Simulation summary

Si-substituted BAs (F-43m, 1.56% Si occupancy on the As site, 5.7×10²⁰ cm⁻³), periodic dopants in the neutral charge state, lattice vectors of the r2SCAN-relaxed undoped host, spin-orbit effects omitted; TASK on r2SCAN geometries (remark: the same calculation in HSE06 missed its lab check); optical effective mass of the undoped host at the same hole concentration in the rigid-band approximation: 0.292 m₀; unscreened plasma frequency ħω_p (rigid-band model of the undoped host, same hole density): 1.64 eV
AlSb (F-43m) with a substitutional zinc concentration of 1.1×10²¹ cm⁻³ (6.25% of the aluminum sublattice), without spin-orbit coupling, r2SCAN+rVV10 cell size and shape kept as before doping, periodically spaced neutral dopants; TASK on r2SCAN geometries (remark: the same calculation in HSE06 missed its lab check); optical effective mass of the undoped host at the same hole concentration in the rigid-band approximation: 0.435 m₀; unscreened plasma frequency ħω_p (rigid-band model of the undoped host, same hole density): 1.84 eV
2H-phase MoTe2 (P63/mmc) with 2.08% Sb-for-Te substitution (dopant concentration 5.4×10²⁰ cm⁻³), layered bulk, neutral dopants in a periodic supercell, undoped r2SCAN+rVV10 lattice parameters, without SOC; LAK on r2SCAN+rVV10 geometries (remark: the same calculation in HSE06 missed its lab check; the sampled k-points may miss some valleys); optical effective mass of the undoped host with the same number of holes in a jellium background: 1.18 m₀; unscreened plasma energy Ep of the host crystal with the same hole density compensated by jellium instead of dopant ions: 0.794 eV
AlP (F-43m) with Ge on 3.12% of the Al sites (7.6×10²⁰ cm⁻³), periodic array of neutral dopants, at the undoped r2SCAN lattice, no spin-orbit coupling; LAK on r2SCAN geometries (remark: the same calculation in HSE06 missed its lab check; dopant states pin the Fermi level, so the carrier count is an estimate); rigid-band electron optical effective mass of the undoped host at equal carrier density: 0.390 m₀; bare plasma frequency ωp of the pristine host under rigid-band n-type doping to the same carrier density: 0.803 eV
Si3Ge (P-4m2) doped with tellurium to 3.8×10²⁰ cm⁻³ (3.12% of the germanium sites), atomically ordered alloy, neutral dopants on a regular lattice, r2SCAN cell of the dopant-free crystal, SOC off; LAK on r2SCAN geometries (remark: the same calculation in HSE06 missed its lab check; the sampled k-points may miss some valleys); electron optical effective mass (undoped host, same electron concentration, jellium background): 0.455 m₀; unscreened plasma frequency of the undoped host with the same number of electrons in a jellium background: 1.51 eV
BAs (F-43m) with a substitutional germanium concentration of 1.1×10²¹ cm⁻³ (3.12% of the boron sublattice), periodic dopants in the neutral charge state, lattice vectors of the r2SCAN-relaxed undoped host, spin-orbit effects omitted; TASK on r2SCAN geometries (remark: the same calculation in HSE06 missed its lab check); rigid-band electron optical effective mass of the undoped host at equal carrier density: 0.347 m₀; bare plasma frequency ωp of the pristine host under rigid-band n-type doping to the same carrier density: 2.13 eV
GaAlAs2 (P-4m2) with Si on 12.5% of the Ga sites (1.4×10²¹ cm⁻³), ordered alloy, periodic array of neutral dopants, at the undoped r2SCAN lattice, no spin-orbit coupling; TASK on r2SCAN geometries (remark: the same calculation in HSE06 missed its lab check; the sampled k-points may miss some valleys); electron optical effective mass (undoped host, same electron concentration, jellium background): 0.377 m₀; unscreened plasma frequency of the undoped host with the same number of electrons in a jellium background: 2.24 eV
AlP (F-43m) with Be on 3.12% of the Al sites (7.6×10²⁰ cm⁻³), periodic array of neutral dopants, at the undoped r2SCAN lattice, no spin-orbit coupling; HSE06 on r2SCAN geometries (remark: this method missed its lab check); optical effective mass of the undoped host at the same hole concentration in the rigid-band approximation: 0.616 m₀; unscreened plasma frequency ħω_p (rigid-band model of the undoped host, same hole density): 1.30 eV